DFT results

1. gaseous MoO2Cl(OtBu), name: (tert-butoxo)chlorodioxomolybdenum: binary-encounter-Bethe (BEB) theory on Hartree-Fock orbitals with an ωB97M-V threshold (remark: not checked against measurements; Hartree-Fock's electronic state may differ from DFT's) σ_ion (total, electron impact, 12 eV) 0.0882 Å², σ_ion (total, electron impact, 15 eV) 0.917 Å², σ_ion (total, electron impact, 20 eV) 4.75 Å², σ_ion (total, electron impact, 30 eV) 11.2 Å², σ_ion (total, electron impact, 50 eV) 17.4 Å², σ_ion (total, electron impact, 70 eV) 19.3 Å²
2. amorphous oxide with a metal composition of In:Ga:Zn = 1:3:2, O atom (of a hydroxyl; neighbours Zn at 1.98 Å (which has 5 O), In at 2.15 Å (6 O); H at 0.982 Å; 0.98 Å from the defect) at interstitial H (charge -1; as a hydroxyl; nearest metals Zn at 2.4 Å, In at 2.7 Å, In at 2.8 Å, Ga at 2.8 Å and Ga at 3.0 Å): r²SCAN (remark: such values missed their lab check; a learned potential made the glass; it may ionize in a larger cell; metals trap two of the electrons, and in HSE06 such forms are almost never as stable as charge +1) ¹⁷O quadrupolar coupling constant C_Q 5.55 MHz, electric field gradient asymmetry parameter 0.74
3. monoclinic hafnium oxide in P2_1/c, Ta dopant on a Hf site (TaHf), net spin 0 μB at charge +1 and 1 μB at charge 0: DD-r²SCAN (remark: such values missed their lab check) ΔE_rel at q = +1, initial geometry q = 0 0.94 eV, Huang–Rhys factor S for relaxation in charge state +1 from the geometry of charge state 0 15, effective phonon energy ħΩ in charge state +1, along the +1/0 configuration coordinate 54 meV, ΔE_rel at q = 0, initial geometry q = +1 0.91 eV, Huang–Rhys factor S for relaxation in charge state 0 from the geometry of charge state +1 15, effective phonon energy ħΩ in charge state 0, along the +1/0 configuration coordinate 52 meV
4. amorphous InGaZnO4 of low density (4.75 g/cm³), Ga atom (neighbours O at 1.79, 1.82, 1.82 and 1.92 Å; nearest metal Zn at 2.94 Å; 2.55 Å from the defect) at interstitial H (charge +1; as a hydroxyl; nearest metals Ga at 2.6 Å, In at 2.8 Å, Ga at 2.9 Å, Zn at 3.0 Å and Zn at 3.4 Å): LAK on r²SCAN geometries (remark: such values missed their lab check; a learned potential made the glass) ⁷¹Ga QCC (C_Q) 25.0 MHz, electric field gradient asymmetry parameter 0.18
5. diamond cubic silicon, Ge–vacancy pair (VSi–GeSi), net spin 1 μB at charge -1 and 0 μB at charge -2, in a metastable form at charge -1: DD-r²SCAN (remark: one vibration describes it poorly; such barriers missed their lab check, and real ones can be far lower) ΔEb for electron capture, q = -1 (classical, from potential energy curves along the configuration coordinate) 0.07 eV, Marcus activation energy for electron capture by the defect in charge state -1 0.02 eV, Marcus hole-capture barrier, q = -2 0.43 eV
6. 180° polarization domain wall on (10-10) in wurtzite-structure Ga0.917B0.083N, the zigzag inversion boundary IDB*, one random arrangement of 216 sites: r²SCAN+rVV10 unit-cell edge a of a single domain 3.124 Å, monodomain lattice parameter c 5.096 Å
7. isolated Li⁰–Xe⁰ atom pair, lowest electronic state found, relative to the separate atoms: scalar-relativistic PBE0 (remark: not checked against measurements) E_int at R = 0.1 Å 10756.1 eV, E_int at R = 0.125 Å 7445.0 eV, E_int at R = 0.15 Å 5448.9 eV, E_int at R = 0.2 Å 3234.8 eV, E_int at R = 0.25 Å 2054.7 eV, E_int at R = 0.3 Å 1365.9 eV
8. B33 HfPt in Cmcm, axes a < c < b: r²SCAN (remark: the lattice has imaginary phonons at 295 K in one or more functionals) cell parameter a 3.381 Å, b-axis length 10.319 Å, unit-cell edge length c 4.278 Å